HSE06 on r2SCAN geometries run on amorphous In-Ga-Zn oxide (In:Ga:Zn = 1:3:6), O atom (neighbours Ga at 1.83 Å (which has 4 O), Zn at 1.93 Å (4 O), Zn at 2.01 Å (5 O), Ga at 2.28 Å (5 O); 2.53 Å from the defect) at interstitial H (charge 0; as H on metal; nearest metals Zn at 1.8 Å, Zn at 1.8 Å, Ga at 2.9 Å, Ga at 2.9 Å and Zn at 3.2 Å) (remark: a learned potential made the glass; the structure isn't a minimum in HSE06; this form is never the stable one in HSE06) finished: one-third of the trace of the ¹⁷O hyperfine tensor = -25.5 MHz, ¹⁷O hyperfine coupling A_xx (smallest-magnitude principal value) = -10.9 MHz, principal ¹⁷O hyperfine coupling constant of intermediate magnitude = -11.0 MHz, ¹⁷O hyperfine coupling A_zz (largest-magnitude principal value) = -54.7 MHz
ωB97M(2)//PBE0-D3(BJ) run on the gas-phase reaction Ga(tBu)3 + HF → Ga(tBu)2F + isobutane (remark: not checked against measurements; the barrier from the reactants' complex may be much higher) finished: enthalpy of activation at 298 K (one step, relative to separated reactants) = 11.8 kJ/mol
RPBE//r2SCAN+rVV10 run on fluorinated β-Ga2O3(010), with 11.6 F per nm², reaction Ga(NMe2)2* + F* → Ga vacancy + GaF(NMe2)2(g) at a top Ga atom (originally bonded to 3 F and 2 O), 1.37 nm² cell (remark: not checked against measurements; a state may be metastable; the surface is metastable, as it has a lower form) finished: energy change on desorption of the etch product = 2.05 eV
DD-PBE0 on HSE06 geometries run on diamond cubic Si, interstitial Sc, charge 0, spin 3/2, about Td symmetry, nucleus: Si with 4 Si at 2.32 to 2.35 Å, 4.82 Å from the atom with the most spin, mean of 4 alike (remark: the ground state is unsure; sensitive to the k-mesh; the isotropic part lacks core polarization) finished: isotropic ²⁹Si hyperfine parameter A_iso = -6.70 MHz, b(²⁹Si) (A∥ = a + 2b) = 0.14 MHz
r2SCAN with HSE06 band edges run on rhombohedral ZnInGaO₄ in R3m, No. 160, interstitial Cr (remark: a lower state may be missing; an unsure finite-size correction; the guest may have taken a host atom's site; such peaks were too low in GaN) finished: PL peak position for radiative electron capture by the +4 charge state = 0.77 eV
HSE06-D3(BJ) on r2SCAN+rVV10 geometries run on trilayer MoSe₂–WSe₂–MoSe₂ stacked AbA–BcB–CaC from the bottom up, atomic planes listed from the bottom, A/B/C for anions, layers strained to share one in-plane unit cell (remark: not checked against measurements) finished: electrostatic potential jump from the vacuum below to the vacuum above = -91.4 mV, out-of-plane 2D polarization (positive upward) = -0.809 pC/m
rev-vdW-DF2 run on substitutional Si on the Sn site in freestanding 1T-SnSe₂ monolayer (remark: a further charge may be stable) finished: favored charge state with the Fermi energy at the gap centre = 0.00 e
optB88-vdW//rev-vdW-DF2 run on the reaction CH3CO* + O* → CH2CO* + OH* on W(110) (remark: the same calculation in rev-vdW-DF2 missed its lab check) finished: E_a relative to separately adsorbed reactants = 1.55 eV
transition-state theory on optB88-vdW//r2SCAN+rVV10 run on a-Si₃N₄ with 4.3 NH₂/nm² and 4.3 NH/nm², reaction [C7H5O2]* + MoCl5 → Cl* + [C7H5O2]MoCl4 at a full inhibitor layer of benzoic acid (bound by PhCOOH + NH2* → C7H5O2* + NH3; 4.3 per nm²), less one molecule per cell,, 10 Pa gas pressure, 1.16 nm² cell (remark: not checked against measurements; its edge-sharing tetrahedra may be unusually reactive; one patch of a glass that a learned potential made; the slab has a lower form; with estimated vibrations) finished: log10 of the net turnover frequency in s⁻¹ at 250 °C, neglecting competing reactions = -15.0, log10 of the net turnover frequency in s⁻¹ at 400 °C, neglecting competing reactions = -12.1, log10 of the net turnover frequency in s⁻¹ at 550 °C, neglecting competing reactions = -10.2
DD-PBE0 run on amorphous indium zinc oxide (In:Zn = 1:2 in atomic ratio) with interstitial chlorine, at a site where it rests at charge -1 as a chloride ion, with Cl bonded to Zn at 2.47 Å, Zn at 2.50 Å, Zn at 2.61 Å, In at 2.65 Å, Fermi level at the conduction band minimum, against ½Cl2 (remark: a learned potential made the glass; not checked against measurements; one site in one model) finished: formation energy at charge -1 = -1.33 eV
detailed balance with unit sticking on r2SCAN+rVV10//rev-vdW-DF2 run on HiPr-amd adsorbed on Co/Si-terminated CoSi2(110), HiPr-amd: N,N'-diisopropylacetamidine (remark: the same calculation in rev-vdW-DF2 missed its lab check on binding energies) finished: log10(k_d/s⁻¹) for desorption at 200 °C = -0.7, log10(k_d/s⁻¹) for desorption at 300 °C = 3.0, log10(k_d/s⁻¹) for desorption at 400 °C = 5.5
DFT-PBEsol run on wurtzite InN in P63mc, F on N's site, charge +2 finished: F-In bond length (3 nearest In atoms) = 2.39 Å, 4th shortest F–In interatomic distance = 2.45 Å
r2SCAN+rVV10 run on Ce-doped monoclinic HfO₂ (P21/c) with 6.25% of cation sites substituted, polar-phase (001) in-plane lattice, ε_∥ = -3%, this phase in its lowest-energy epitaxial orientation, single quasirandom Hf₃₀Ce₂O₆₄ supercell finished: average Bader charge per Ce atom = 2.40 e, average Bader charge per Hf atom = 2.71 e, average Bader charge per O atom = -1.34 e
transition-state theory on ωB97M-V//PBE0-D3(BJ) run on the gas-phase reaction GeH3(NEt2) → GeH4 + EtN=CHMe (remark: not checked against measurements) finished: log10 of the high-pressure-limit rate constant in s⁻¹ at 200 °C = -21.0, log10 of the high-pressure-limit rate constant in s⁻¹ at 300 °C = -15.0, log10 of the high-pressure-limit rate constant in s⁻¹ at 400 °C = -10.7
scalar-relativistic MP2 run on an isolated pair of neutral O and Mo atoms, lowest electronic state found, relative to the separate atoms (remark: not checked against measurements) finished: potential energy of interaction with the atoms 1.3 Å apart = 0.382 eV, potential energy of interaction with the atoms 1.4 Å apart = -3.203 eV, potential energy of interaction with the atoms 1.5 Å apart = -4.786 eV
r2SCAN+rVV10//rev-vdW-DF2 run on CH₃CH₂OH coadsorbed with EtCp on Ru(0001) (EtCp preadsorbed at 1.9 nm⁻²), surface cell area 1.59 nm² (remark: the same calculation in rev-vdW-DF2 missed its lab check on clean surfaces; the clean surface's cell may differ in width; it binds differently on the clean surface) finished: change in adsorption energy relative to the clean surface (positive = weaker binding) = 0.18 eV
PBEsol on rescaled r2SCAN geometries run on NiAl in Pm-3m, N-O pair (N off-centre on a vacant Ni site and O off-centre on a vacant Ni site), CsCl type structure, 108-site supercell, 2.43 Å apart, on lattice sites 2.86 Å apart, sharing 2 host neighbours, N beside 1 Ni and 4 Al, O beside 4 Al (remark: not checked against measurements; may include binding to the vacancies beside the guests; the interaction reaches far, so further shells and periodic images may matter) finished: binding energy (positive for attraction) = 0.553 eV
BEEF-vdW on rev-vdW-DF2 geometries run on bare rutile SnO2(110), ordered monolayer of the thiol C18H38S (R-SH → RS* + H*, R = octadecyl, H* on a surface anion), grafting density 3.11 molecules/nm², 2 per simulation cell (remark: not checked against measurements; sensitive to the slab's thickness) finished: average reaction energy per adsorbate (uncoated surface and gas as reference, negative = favourable) = -2.40 eV
transition-state theory on optB88-vdW//r2SCAN+rVV10 (no better than guessing on published processes) run on bare Mo(110) versus amorphous Si₃N₄ with 4.3 NH₂ and 4.3 NH per nm², initial uptake of Mo(CO)6 after the inhibitor methanesulfonic acid (100 Pa; a layer with a one-molecule gap in each cell wherever it stays), P_prec = 10 Pa (remark: r2SCAN+rVV10 missed its lab check on sticking probabilities; first steps on ideal surfaces, not a film's selectivity; one patch of a glass that a learned potential made; the limits are for a further step that takes 1 s or no time; the slab has a lower form; this approach missed its lab check on selectivity; uptake on Mo(110) may be too low; uptake on Si3N4 may be too high) finished: log10 uptake-rate ratio, Mo(110) over Si₃N₄, at 150 °C (lower bound) = -0.2, log10 uptake-rate ratio, Mo(110) over Si₃N₄, at 250 °C (lower bound) = -0.7, upper bound for the uptake rate on Mo(110) relative to that on Si₃N₄, as log10, at 150 °C = 1.1, upper bound for the uptake rate on Mo(110) relative to that on Si₃N₄, as log10, at 250 °C = 0.3
r2SCAN+rVV10//rev-vdW-DF2 run on splitting of chemisorbed SiF₄ into adsorbed SiF₃ and a fluorine adatom on Si-terminated C54-type TiSi₂(111) (remark: the same calculation in rev-vdW-DF2 missed its lab check; DFT didn't follow the whole path) finished: E_a from the adsorbed reactant = 0.83 eV, transition-state energy referenced to the vapour-phase reactant = 0.60 eV
r2SCAN+rVV10 run on W_2 on monolayer h-BN, most stable horizontal arrangement (remark: the flat form isn't level) finished: minimum intra-cluster W-W bond length = 2.12 Å, shortest adsorbate–N(surface) distance = 2.41 Å, Σq_Bader over the cluster atoms = 0.13 e, sum of the Hirshfeld spin moments of the cluster atoms = 0.2 Bohr magnetons, adhesion energy relative to the free cluster frozen in its supported geometry (positive = bound) = 0.74 eV
DD-PBE0 on HSE06 geometries run on baddeleyite-type HfO₂, interstitial Ru, charge +1, spin 1/2, about Ci symmetry, nucleus: O with 4 Hf at 2.15 to 2.28 Å, 2.67 Å from the atom with the most spin, mean of 2 alike (remark: the sign means little, as η is near 1) finished: electric quadrupole interaction constant eQV_zz/h of O-17 = 1.12 MHz
HSE06-D3//r2SCAN+rVV10 run on SiMe2(NMe2)2 adsorbed on bare Cu2O(111), adsorbed as the whole molecule, 0.81 per square nanometre (remark: not checked against measurements; the surface is metastable, as it has a lower form) finished: energy of adsorption, negative when adsorption is favorable = -1.99 eV
ωB97M-V/SMD//B3LYP-D4 run on OH⁻-induced splitting of the Si–N bond of the water-solvated silicon nitride cluster Si(NH₂)₂F-NHSiH₃, 1 further explicit water, etchant at 1 mol/L, associative path (remark: this method missed its lab check; with so few waters the separated reactants lie too high, so the etchant seems too reactive; ωB97M-V's Si-N barriers are far below those from measured etch rates) finished: Gibbs free energy of activation ΔG‡ at 25 °C for the greatest climb from the reactants or any previously reached minimum = 42.2 kJ/mol, log₁₀(k_TST/s⁻¹) per bond (25 °C, [etchant] = 1 M) = 5.4